## breaking of the In-O bond in [In(OH)3-OSi(OH)3]⁻ (a model cluster for indium silicate) by HCl in aqueous solution, 3 more waters included explicitly, 1 mol dm⁻³ etchant with its components already associated, metal first takes up the new ligand
ωB97M-V/SMD//B3LYP-D4 results
remark: this method missed its lab check; the change with temperature is unreliable; the metal has fewer neighbors than in many solids, so may react far more easily than its film; the metal may hold too few waters; ωB97M-V's barriers on metals are below measured ones; forms with a further bridge, which can be much lower, were left out
Gibbs energy barrier at 80 °C (largest rise from the reactants or any minimum reached first): 26.9 kJ/mol
log10 of the Eyring rate per bond in s⁻¹ (80 °C, 1 mol/L of preassociated etchant): 8.9

## tungsten disilicide [I4/mmm, tetragonal], off-center C_W
PBEsol + defect scattering theory results
remark: not checked against measurements; only the initial slope, as a whole at.% may add far less
residual resistivity in the dilute limit (averaged over directions): 145 μΩ cm per at.%

## the reaction Ta(CH3)(NH)Cl* → Ta(CH3)Cl* + NH* on N-terminated ε-TaN(10-11)
harmonic transition-state theory on rev-vdW-DF2 results
remark: this method missed its lab check on barriers; the saddle has no imaginary mode on a rigid slab
log10 of the forward rate constant in s⁻¹ (200 °C): 2.5
log10 of the forward rate constant in s⁻¹ (300 °C): 4.3
log10 of the forward rate constant in s⁻¹ (400 °C): 5.5
log10 of the backward rate constant in s⁻¹ (300 °C, per site at unit coverages): 8.2

## aluminum [Fm-3m, cubic], one helium atom captured by a single vacancy, He coordinated by 12 Al
r2SCAN meta-GGA results
remark: not checked against measurements
binding energy of interstitial He to the vacancy (positive if they attract, without zero-point energy): 2.70 eV
binding energy of interstitial He to the vacancy (positive if they attract, with zero-point energy): 2.71 eV

## substitutional Ru on Si sites at the MoSi2(110)/TaN(0001) interface (tetragonal MoSi2, Ta-terminated WC-type TaN), solute occupying the most compressed Si site, one per 0.71 nm², surface cells matched 4:9, rotated by 0.1°, TaN strained 2.8% and 2.5%
r2SCAN meta-GGA results
remark: not checked against measurements; an idealized interface, with no sites tried inside the TaN; may not be fully relaxed
segregation energy from a substitutional site in bulk MoSi2 (negative if bound): -0.54 eV

## reaction Cu(C2H5)* + H* → Cu* + C2H6* on Al/Cu-terminated η2-CuAl(001) (axes b < c < a)
harmonic transition-state theory on rev-vdW-DF2 results
remark: this method missed its lab check on barriers
log10 of the backward rate constant in s⁻¹ (300 °C, per site at unit coverages): 4.2

## slab model of the monoclinic HfO2 (001) surface (P21/c, free-standing, 6 cation layers), 2×1 in-plane supercell, bare slab, 2 Sm replacing Hf plus 1 O vacancy in a 53 Å² cell, dopants in the topmost cation layer
LDA on r2SCAN+rVV10 geometries results
remark: not checked against measurements; includes a lasting rearrangement of the host
solution energy (taking up bixbyite Sm2O3 and giving off monoclinic HfO2): -0.650 eV per Sm
change on doping in the vacuum-level step (face near the dopants minus far face): -1.34 eV

## the reaction Mo((CH3)3CN)2(N(CH3)2)2(g) + 2 SiH4(g) → MoSi2(s) + 2 (CH3)3CNH2(g) + 2 CH3NCH2(g) + 3 H2(g)
ωB97M-V with measured sublimation enthalpies and rev-vdW-DF2's formation energy of the solid results
remark: this method missed its lab check
reaction enthalpy at 298 K: -2.50 eV

## amorphous 3:2:1 indium-gallium-zinc oxide, Zn atom (neighbours O at 1.83, 1.91 and 2.05 Å; nearest metal Ga at 3.13 Å; 2.4 Å from the defect) at an O vacancy (charge +2; the missing O was bonded to 2 In, 1 Ga and 1 Zn; nearest metals In at 2.3 Å, In at 2.3 Å, Ga at 2.3 Å, Zn at 2.4 Å and Ga at 3.6 Å)
LAK ΔSCF on r2SCAN geometries results
remark: not checked against measurements; a learned potential made the glass; includes a lasting rearrangement of the glass; without the cell's charged background, about 0.2 eV higher per unit of positive charge
core-level Zn 2p binding-energy shift (relative to its element's mean in the defect-free film): 1.38 eV

## pre-reactive complex for the protonolysis reaction Al(C2H5)Cl2 + HCl → AlCl3 + C2H6 in the gas phase, multiplicity: singlet
ωB97M-V//ωB97X-D3(BJ) results
remark: not checked against measurements
enthalpy at 298 K relative to the separated reactants: -31.2 kJ/mol

## amorphous Hf2Si2O5N2, reaction Si-N + HCl → Si-Cl + H-N of one molecule with one Si-N bond, at one 1.78 Å bond picked for a low product and as typical, with the attacked Si bonded to 3 O and 1 N, and the leaving N to 3 Si at angles of 116° and 120° to the bond
r2SCAN+rVV10 results
remark: this method missed its lab check on reaction energies; a learned potential made the glass; the search is unsure in glasses with a metal; the molecule falls apart with no barrier
free energy of reaction (each gas at 1 bar, 25 °C): -0.55 eV
free energy of reaction (each gas at 1 bar, 400 °C): 0.07 eV
free energy of reaction (each gas at 1 bar, 900 °C): 0.86 eV

## gas-phase dissociation TaCl4(Me-amd) → TaCl4 + Me-amd, Me-amd: N,N'-dimethylacetamidinato
B2GP-PLYP-D3(BJ)//ωB97X-D3(BJ) results
remark: not checked against measurements
bond dissociation energy at 0 K: 4.43 eV

## amorphous 2:3:1 indium-gallium-zinc oxide, Ga atom (bonded to 4 O; 3.89 Å from the defect) at an O vacancy (charge +2; the missing O was bonded to 2 In, 1 Ga and 1 Zn; nearest metals In at 2.3 Å, Zn at 2.3 Å, In at 2.9 Å, Ga at 2.9 Å and Ga at 3.4 Å)
r2SCAN meta-GGA results
remark: not checked against measurements; a learned potential made the glass; without the cell's charged background, about 0.2 eV higher per unit of positive charge; with the core hole its sign may differ
initial-state Ga 1s binding-energy shift (relative to its element's mean in the defect-free film): -0.25 eV
initial-state Ga 1s binding-energy shift (relative to the same atom without the defect): -0.05 eV

## bare InP(110), surface P atom (bonded to 3 In, and to Al of the adsorbate; 0.1 Å below the adsorbate-free surface's top heavy atom; one of 2 alike) beside the adsorbed product of the step AlMe3 → AlMe2* + Me*, coverage 0.68 per nm²
r2SCAN+rVV10 results
remark: the product may have lower forms
shortest bond length P-In: 2.50 Å
longest bond length P-In: 2.72 Å
bond length P-Al (to the adsorbate): 2.48 Å

## gas–solid reaction WBr5(g) + 5 Zn(C2H5)2(g) → W(s) + 5 Zn(C2H5)Br(g) + 5 C2H4(g) + 5/2 H2(g), written per WBr5 molecule
RPBE//rev-vdW-DF2 results
remark: this method missed its lab check, putting depositions too far uphill
electronic reaction energy: -0.96 eV
reaction free energy with each gas at 1 bar (200 °C): -5.91 eV
reaction free energy with each gas at 1 bar (300 °C): -6.79 eV
reaction free energy with each gas at 1 bar (400 °C): -7.67 eV

## polar Pca2₁ Hf0.5Zr0.5O2 with anion-site N at 3.12% and charge-compensating O vacancies at 1.56% of the O sites, Hf16Zr16O61N2 SQS (one configuration), (111) film strained biaxially by +2%, collective polarization reversal, o-t-o path
DFT-LDA results
remark: not checked against measurements
switching barrier: 36.0 meV per formula unit
energy of the reversed state relative to the start, with the dopants left in place: -3.6 meV per formula unit
spontaneous polarization (half the charge switched along c): 47.3 μC/cm²

## gas-phase ion-pair formation e⁻ + PMe2(SiMe3) → PMe(SiMe3)⁺ (rearranged) + CH3⁻ + e⁻
B2GP-PLYP-D3(BJ)//ωB97X-D3(BJ) results
remark: not checked against measurements
thermochemical threshold energy at 0 K: 10.02 eV

## In-Ga-O in the amorphous phase (In:Ga at. ratio 1:2), O atom (bonded to 3 Ga; 2.70 Å from the defect) at an O vacancy (charge 0; the missing O was bonded to 1 In and 2 Ga; nearest metals In at 1.6 Å, Ga at 1.7 Å, Ga at 2.4 Å, Ga at 3.2 Å and Ga at 3.7 Å)
LAK on r2SCAN geometries results
remark: such values missed their lab check; a learned potential made the glass
quadrupole coupling C_Q of ¹⁷O: 4.60 MHz

## hexafluorobutadiene adsorbed on GaN(0001), with NH2 on three in four of the top Ga atoms and NH3 on the rest, coverage 0.95 per nm², reacted: split into C4H2NF5 (with NH2 from the surface, unbound) and F (on Ga), 1 C-F bond opened
HSE06-D3//r2SCAN+rVV10 results
remark: not checked against measurements; the slab has an unscreened polarization field; other products may be lower
reactive adsorption energy from the gas (negative if exothermic): -2.19 eV

## Ti2CN [I41/amd], K migration by the vacancy mechanism, an ordered alloy, on Ti's site, paired with a vacancy of Ti
r2SCAN meta-GGA results
remark: this method missed its lab check; diffusion in real samples may be far faster
activation energy of diffusion with equilibrium vacancies (against bulk Ti): 9.78 eV

## a-InGaZnO4, O atom (bonded to 2 In, 1 Ga and 1 Zn; 3.69 Å from the defect) at an O vacancy with one H 4.0 Å away (charge -1; as H on metal; the missing O was bonded to 1 In, 1 Ga and 1 Zn; the metals nearest to the vacant site are Ga at 1.4 Å, In at 1.7 Å, Zn at 2.2 Å, Zn at 3.3 Å and In at 3.5 Å)
HSE06 on r2SCAN geometries results
remark: such values missed their lab check; a learned potential made the glass; metals trap two of the electrons, and in HSE06 such forms are almost never as stable as charge +1
quadrupole coupling C_Q of ¹⁷O: -2.63 MHz

## beta-gallium oxide, C dopant on an O site adjacent to a Ge dopant on a Ga site (C(O)–Ge(Ga)), charge 0, at a 3-fold site of O and a 4-fold site of Ga, C1 symmetry, local vibrational mode: the 2nd highest of 2
PBEsol at r2SCAN's lattice results
remark: its lab check passed, but had no case like this; may lie within the host's longitudinal optical band
harmonic wavenumber: 834 cm-1

## α-In2Se3-type GaInSe3 monolayer ordered Se-Ga-Se-In-Se upward, reversed state with the fourfold cation uppermost, in-plane lattice held at the polar value, polar state having the fourfold cation beneath
DFT (PBEsol) results
remark: not checked against measurements
theoretical band gap: 1.07 eV

## CHCHNH2 adsorbed on Al-terminated Ni2Al3(10-11)
r2SCAN+rVV10//rev-vdW-DF2 results
remark: the same calculation in rev-vdW-DF2 missed its lab check
formation energy (against CH4(g), NH3(g) and H2(g)): 1.23 eV